Computed values

According to r²SCAN-D4//ωB97X-D3(BJ), the GeH$_2$I + H⁻ channel of DEA to gaseous GeH$_3$I (remark: not checked against measurements) has a thermochemical threshold at 0 K of 2.62 eV.

According to CCSD(T)//ωB97X-D3(BJ), the gas-phase dissociative ionization e⁻ + Si2Cl6 → Si(SiCl3)Cl2 + Cl⁺ + 2 e⁻ (remark: not checked against measurements) has a thermochemical threshold at 0 K of 17.51 eV.

According to r²SCAN-D4//ωB97X-D3(BJ), the gas-phase dissociative ionization e⁻ + V(NMe2)2 → V(NMe2)⁺ + NMe2 + 2 e⁻ (remark: not checked against measurements) has a thermochemical threshold at 0 K of 9.30 eV.

According to ωB97M-V//ωB97X-D3(BJ), AuCl⁻ formation through loss of neutral NH$_3$ in DEA to gaseous AuCl(NH$_3$) (remark: not checked against measurements) has a thermochemical threshold at 0 K of -0.11 eV.

According to ωB97M-V//ωB97X-D3(BJ), the gas-phase electron-impact dissociative ionization e + W(CO)$_2$(PH$_3$) → W(CO)(PH$_3$)⁺ + CO + 2e (remark: not checked against measurements; unsure, as CCSD(T) disagrees) has a thermochemical threshold at 0 K of 8.60 eV.

According to CCSD(T)//ωB97X-D3(BJ), the gas-phase dissociative electron attachment e⁻ + Mg(NHMe)2 → Mg(NHMe) + NHMe⁻ (remark: not checked against measurements) has a thermochemical threshold at 0 K of 2.80 eV.

At the ωB97M-V//ωB97X-D3(BJ) level, CF$_3$⁻ formation through loss of neutral C$_2$H$_5$ in DEA to gaseous CF$_3$CH$_2$CH$_3$ (parent molecule: 1,1,1-trifluoropropane) (remark: not checked against measurements) shows a thermochemical threshold at 0 K of 2.53 eV.

According to B2GP-PLYP-D3(BJ)//ωB97X-D3(BJ), the gas-phase dissociative electron attachment e⁻ + TiMeF2 → TiMeF + F⁻ (remark: not checked against measurements) has a thermochemical threshold at 0 K of 3.10 eV.

At the r²SCAN-D4//ωB97X-D3(BJ) level, the dissociative (e,2e) ionization of gas-phase Pb(OH)$_3$ to OH⁺ and neutral Pb(OH)$_2$ (remark: not checked against measurements) shows a thermochemical threshold at 0 K of 14.08 eV.

According to r²SCAN-D4//ωB97X-D3(BJ), ion-pair production in the gas phase (e + CoFCl → CoF⁺ + Cl⁻ + e) (remark: not checked against measurements) has a thermochemical threshold at 0 K of 9.55 eV.

At the PBE0-D3(BJ)//ωB97X-D3(BJ) level, ion-pair production in the gas phase (e + NbO(OH) → Nb(OH)⁺ + O⁻ + e) (remark: not checked against measurements) shows a thermochemical threshold at 0 K of 12.48 eV.

According to r²SCAN-D4//ωB97X-D3(BJ), the dissociative (e,2e) ionization of gas-phase C$_2$F$_3$Br to CF$_2$⁺ and neutral CFBr (parent molecule: bromotrifluoroethylene) has a thermochemical threshold at 0 K of 14.76 eV.

According to B2GP-PLYP-D3(BJ)//ωB97X-D3(BJ), the MoCl$_3$ + Cl⁻ channel of DEA to gaseous MoCl$_4$ (remark: not checked against measurements) has a thermochemical threshold at 0 K of -0.02 eV.

At the r²SCAN-D4//ωB97X-D3(BJ) level, the production of SiH⁻ plus SiH$_2$ by dissociative attachment of a free electron to vapor-phase Si$_2$H$_3$ (parent molecule: disilenyl radical) (remark: not checked against measurements) shows a thermochemical threshold at 0 K of 1.33 eV.

According to CCSD(T)//ωB97X-D3(BJ), O-atom loss on electron ionization of gaseous GeOF (products: GeF⁺ + O + 2 e⁻) (remark: not checked against measurements) has a thermochemical threshold at 0 K of 11.53 eV.

According to PBE0-D3(BJ)//ωB97X-D3(BJ), the gas-phase dissociative ionization e⁻ + Si(OtBu)3 → Si(OtBu)2⁺ + OtBu + 2 e⁻ (remark: not checked against measurements) has a thermochemical threshold at 0 K of 10.68 eV.

According to B2GP-PLYP-D3(BJ)//ωB97X-D3(BJ), the dissociative attachment of a free electron to SbHCl$_2$ (gas phase, products SbCl$_2$⁻ and H) (remark: not checked against measurements; a ground state's spin is unsure) has a thermochemical threshold at 0 K of 0.68 eV.

At the ωB97M-V//ωB97X-D3(BJ) level, the gas-phase dissociative electron attachment e⁻ + VCp → V + Cp⁻ (remark: not checked against measurements; a ground state's spin is unsure) shows a thermochemical threshold at 0 K of 1.62 eV.

According to CCSD(T)//ωB97X-D3(BJ), ion-pair production in the gas phase (e + SiBr$_2$I$_2$ → SiBr$_2$I⁺ + I⁻ + e) (remark: not checked against measurements) has a thermochemical threshold at 0 K of 7.35 eV.

According to r²SCAN-D4//ωB97X-D3(BJ), the gas-phase dissociative electron attachment e⁻ + GeCl3(OEt) → GeCl2(OEt)⁻ + Cl (remark: not checked against measurements) has a thermochemical threshold at 0 K of 0.43 eV.

According to ωB97M-V//ωB97X-D3(BJ), the gas-phase ion-pair formation e⁻ + Ta(NEt)I3 → Ta(NEt)I2⁺ + I⁻ + e⁻ (remark: not checked against measurements) has a thermochemical threshold at 0 K of 7.94 eV.

At the r²SCAN-D4//ωB97X-D3(BJ) level, the gas-phase dissociative electron attachment e⁻ + SiBrI3 → SiBrI2 + I⁻ (remark: not checked against measurements) shows a thermochemical threshold at 0 K of -0.30 eV.

At the ωB97M-V//ωB97X-D3(BJ) level, the gas-phase dissociative electron attachment e⁻ + CH2FCH2 → C2H4 + F⁻ (parent molecule: 2-fluoroethyl radical) (remark: not checked against measurements) shows a thermochemical threshold at 0 K of -1.32 eV.

According to r²SCAN-D4//ωB97X-D3(BJ), the gas-phase electron-impact dissociative ionization e + SiCl$_3$(OCH$_2$CF$_3$) → SiCl$_3$⁺ + OCH$_2$CF$_3$ + 2e (remark: not checked against measurements) has a thermochemical threshold at 0 K of 12.64 eV.